Simulation summary

- the gas-phase abstraction Ru(PhEt)(chd) + OH → Ru(cyclo[C(CH2CH2)CHCHCHCHCH])(chd) + H2O, PhEt: ethylbenzene, chd: 1,3-cyclohexadiene: transition-state theory with Eckart tunneling on r2SCAN-D4//ωB97X-D3(BJ) (remark: not checked against measurements; overstated, as the saddle lies below the reactants) base-10 logarithm of the limiting high-pressure rate constant k∞ in cm³ molecule⁻¹ s⁻¹ at 100 °C -9.9, base-10 logarithm of the limiting high-pressure rate constant k∞ in cm³ molecule⁻¹ s⁻¹ at 200 °C -10.6, base-10 logarithm of the limiting high-pressure rate constant k∞ in cm³ molecule⁻¹ s⁻¹ at 300 °C -11.0, base-10 logarithm of the limiting high-pressure rate constant k∞ in cm³ molecule⁻¹ s⁻¹ at 400 °C -11.3
- gas-phase reaction WF6 + B(OH)(OSiH3)2 → W(OB(OSiH3)2)F5 + HF, second reactant: a molecular model of boron's hydroxyl; surface modeled: silica: transition-state theory with Eckart tunneling on ωB97M-V//ωB97X-D3(BJ) (remark: not checked against measurements) base-10 logarithm of the limiting high-pressure rate constant k∞ in cm³ molecule⁻¹ s⁻¹ at 100 °C -26.6, base-10 logarithm of the limiting high-pressure rate constant k∞ in cm³ molecule⁻¹ s⁻¹ at 200 °C -24.2, base-10 logarithm of the limiting high-pressure rate constant k∞ in cm³ molecule⁻¹ s⁻¹ at 300 °C -22.6, base-10 logarithm of the limiting high-pressure rate constant k∞ in cm³ molecule⁻¹ s⁻¹ at 400 °C -21.5
- gas-phase proton-transfer reaction WOF4 + N2H4 → WO(NH2NH)F3 + HF: transition-state theory with Eckart tunneling on CCSD(T)//ωB97X-D3(BJ) (remark: the same calculation in ωB97M-V missed its lab check on rates; its basis overbinds saddles with such heavy atoms, so the barrier is probably too low) base-10 logarithm of the limiting high-pressure rate constant k∞ in cm³ molecule⁻¹ s⁻¹ at 100 °C -15.5, base-10 logarithm of the limiting high-pressure rate constant k∞ in cm³ molecule⁻¹ s⁻¹ at 200 °C -15.3, base-10 logarithm of the limiting high-pressure rate constant k∞ in cm³ molecule⁻¹ s⁻¹ at 300 °C -15.2, base-10 logarithm of the limiting high-pressure rate constant k∞ in cm³ molecule⁻¹ s⁻¹ at 400 °C -15.0
- vapor-phase conversion of Ir(CH2CHCH2)(CO)2 into IrH(CH2CHCH2)(NH2)(CO)2 via NH3 oxidative addition: transition-state theory with Eckart tunneling on r2SCAN-D4//ωB97X-D3(BJ) (remark: the same calculation in ωB97M-V missed its lab check on rates; may be far slower at low pressure) base-10 logarithm of the limiting high-pressure rate constant k∞ in cm³ molecule⁻¹ s⁻¹ at 100 °C -30.6, base-10 logarithm of the limiting high-pressure rate constant k∞ in cm³ molecule⁻¹ s⁻¹ at 200 °C -27.0, base-10 logarithm of the limiting high-pressure rate constant k∞ in cm³ molecule⁻¹ s⁻¹ at 300 °C -24.6, base-10 logarithm of the limiting high-pressure rate constant k∞ in cm³ molecule⁻¹ s⁻¹ at 400 °C -22.9
- gas-phase formation of WClF5 and SiH2ClF from WF6 and SiH2Cl2 via ligand exchange: transition-state theory with Eckart tunneling on r2SCAN-D4//ωB97X-D3(BJ) (remark: not checked against measurements) base-10 logarithm of the limiting high-pressure rate constant k∞ in cm³ molecule⁻¹ s⁻¹ at 100 °C -31.2, base-10 logarithm of the limiting high-pressure rate constant k∞ in cm³ molecule⁻¹ s⁻¹ at 200 °C -27.7, base-10 logarithm of the limiting high-pressure rate constant k∞ in cm³ molecule⁻¹ s⁻¹ at 300 °C -25.4, base-10 logarithm of the limiting high-pressure rate constant k∞ in cm³ molecule⁻¹ s⁻¹ at 400 °C -23.8
- reaction of Pt(CH2CHCH2)2 with Si2H6 to form Pt(CH2CHCH2)(SiH3) and SiH3CH2CHCH2 in the gas phase: transition-state theory with Eckart tunneling on PBE0-D3(BJ)//ωB97X-D3(BJ) (remark: not checked against measurements; the pair may be trapped as a complex) base-10 logarithm of the limiting high-pressure rate constant k∞ in cm³ molecule⁻¹ s⁻¹ at 100 °C -20.3, base-10 logarithm of the limiting high-pressure rate constant k∞ in cm³ molecule⁻¹ s⁻¹ at 200 °C -19.1, base-10 logarithm of the limiting high-pressure rate constant k∞ in cm³ molecule⁻¹ s⁻¹ at 300 °C -18.3, base-10 logarithm of the limiting high-pressure rate constant k∞ in cm³ molecule⁻¹ s⁻¹ at 400 °C -17.7
- reaction of MoOCl3 with SiH4 to form MoO(SiH3)Cl2 and HCl in the gas phase: transition-state theory with Eckart tunneling on PBE0-D3(BJ)//ωB97X-D3(BJ) (remark: not checked against measurements) base-10 logarithm of the limiting high-pressure rate constant k∞ in cm³ molecule⁻¹ s⁻¹ at 100 °C -26.3, base-10 logarithm of the limiting high-pressure rate constant k∞ in cm³ molecule⁻¹ s⁻¹ at 200 °C -23.5, base-10 logarithm of the limiting high-pressure rate constant k∞ in cm³ molecule⁻¹ s⁻¹ at 300 °C -21.7, base-10 logarithm of the limiting high-pressure rate constant k∞ in cm³ molecule⁻¹ s⁻¹ at 400 °C -20.3
- gas-phase formation of ZrHF3 and SiH3SiH2F from ZrF4 and Si2H6 via ligand exchange: transition-state theory with Eckart tunneling on PBE0-D3(BJ)//ωB97X-D3(BJ) (remark: not checked against measurements) base-10 logarithm of the limiting high-pressure rate constant k∞ in cm³ molecule⁻¹ s⁻¹ at 100 °C -27.4, base-10 logarithm of the limiting high-pressure rate constant k∞ in cm³ molecule⁻¹ s⁻¹ at 200 °C -24.6, base-10 logarithm of the limiting high-pressure rate constant k∞ in cm³ molecule⁻¹ s⁻¹ at 300 °C -22.7, base-10 logarithm of the limiting high-pressure rate constant k∞ in cm³ molecule⁻¹ s⁻¹ at 400 °C -21.4